DFT results

tetragonal BaLa2Nb2O9 [I4/mmm, #139] was studied in r²SCAN, where its onset energy of strong light absorption (abs. coeff. 10/μm) equals 3.517 eV, its reflectance R at λ = 589 nm equals 16.67 %, its index of refraction at 589 nm equals 2.380, its optical extinction coefficient at a wavelength of 589 nm equals 0.001, its index of refraction at 193 nm equals 1.844 and its optical extinction coefficient at a wavelength of 193 nm equals 0.949.
chalcopyrite MgSiAs2 [I-42d] (+2.25% shear strain between [100] and [001]) was studied in CAM-B3LYP, where its onset energy of strong light absorption (abs. coeff. 10/μm) equals 5.431 eV, its reflectance R at λ = 589 nm equals 18.61 %, its index of refraction at 589 nm equals 2.518, its optical extinction coefficient at a wavelength of 589 nm equals 0.000, its index of refraction at 193 nm equals 3.485 and its optical extinction coefficient at a wavelength of 193 nm equals 1.576.
monoclinic ordered In0.1Ga0.1Al0.8As0.4P0.6 [Pm, #6] was studied in B1WC, where its onset energy of strong light absorption (abs. coeff. 10/μm) equals 3.694 eV, its reflectance R at λ = 589 nm equals 24.84 %, its index of refraction at 589 nm equals 2.987, its optical extinction coefficient at a wavelength of 589 nm equals 0.000, its index of refraction at 193 nm equals 2.057 and its optical extinction coefficient at a wavelength of 193 nm equals 3.112.
Bi2Ge2Se7 [C2/m] was studied in r²SCAN, where its onset energy of strong light absorption (abs. coeff. 10/μm) equals 0.843 eV, its reflectance R at λ = 589 nm equals 38.64 %, its index of refraction at 589 nm equals 3.401, its optical extinction coefficient at a wavelength of 589 nm equals 1.674, its index of refraction at 193 nm equals 1.417 and its optical extinction coefficient at a wavelength of 193 nm equals 1.484.
orthorhombic SbF3 [Ama2, #40] was studied in evGW0@PBEsol, where its onset energy of strong light absorption (abs. coeff. 10/μm) equals 7.608 eV and its optical extinction coefficient at a wavelength of 589 nm equals 0.000.
monoclinic SO3 [P2_1/c, #14] (+1% biaxial strain parallel to (001)) was studied in rev-vdW-DF2, where its onset energy of strong light absorption (abs. coeff. 10/μm) equals 5.984 eV, its reflectance R at λ = 589 nm equals 7.844 %, its index of refraction at 589 nm equals 1.778, its optical extinction coefficient at a wavelength of 589 nm equals 0.000, its index of refraction at 193 nm equals 2.459 and its optical extinction coefficient at a wavelength of 193 nm equals 0.299.
HfPtS3Te [P3m1] (+4.5% uniaxial strain along [0001]) was studied in DFT-LDA, where its onset energy of strong light absorption (abs. coeff. 10/μm) equals 1.185 eV, its reflectance R at λ = 589 nm equals 38.93 %, its index of refraction at 589 nm equals 3.668, its optical extinction coefficient at a wavelength of 589 nm equals 1.495, its index of refraction at 193 nm equals 1.969 and its optical extinction coefficient at a wavelength of 193 nm equals 2.022.
Within r2SCAN+rVV10, In4S2Se3Te [Pm] is found to have an onset energy of strong light absorption (abs. coeff. 10/μm) of 2.198 eV, a reflectance R at λ = 589 nm of 30.22 %, an index of refraction at 589 nm of 3.387, an optical extinction coefficient at a wavelength of 589 nm of 0.411, an index of refraction at 193 nm of 1.977 and an optical extinction coefficient at a wavelength of 193 nm of 1.931.
trigonal Hf3SnS7Se [P3m1, #156] was studied in rev-vdW-DF2, where its onset energy of strong light absorption (abs. coeff. 10/μm) equals 1.780 eV, its reflectance R at λ = 589 nm equals 40.38 %, its index of refraction at 589 nm equals 4.013, its optical extinction coefficient at a wavelength of 589 nm equals 1.340, its index of refraction at 193 nm equals 2.302 and its optical extinction coefficient at a wavelength of 193 nm equals 2.277.
monoclinic Ag2HgSiSSe3 [Cm, #8] was studied in HSE, where its onset energy of strong light absorption (abs. coeff. 10/μm) equals 2.602 eV, its reflectance R at λ = 589 nm equals 22.15 %, its index of refraction at 589 nm equals 2.758, its optical extinction coefficient at a wavelength of 589 nm equals 0.218, its index of refraction at 193 nm equals 2.052 and its optical extinction coefficient at a wavelength of 193 nm equals 1.234.
Within r²SCAN, rhombohedral PbTiO3 [R3m, #160] (lattice fixed to that of PbHfO3) is found to have an onset energy of strong light absorption (abs. coeff. 10/μm) of 3.479 eV, a reflectance R at λ = 589 nm of 20.42 %, an index of refraction at 589 nm of 2.649, an optical extinction coefficient at a wavelength of 589 nm of 0.000, an index of refraction at 193 nm of 2.833 and an optical extinction coefficient at a wavelength of 193 nm of 1.637. Measurements on unstrained PbTiO3 (tetragonal, P4mm) find a refractive index of 2.75 (at 589 nm).
orthorhombic Lu2O3 [Cmcm, #63] (-2% biaxial strain parallel to (010)) was studied in r²SCAN, where its onset energy of strong light absorption (abs. coeff. 10/μm) equals 4.368 eV, its reflectance R at λ = 589 nm equals 13.57 %, its index of refraction at 589 nm equals 2.167, its optical extinction coefficient at a wavelength of 589 nm equals 0.000, its index of refraction at 193 nm equals 2.568 and its optical extinction coefficient at a wavelength of 193 nm equals 0.437. Experimentally, unstrained Lu2O3 (Ia-3) has a refractive index of 1.93 (ceramic, at 532 nm).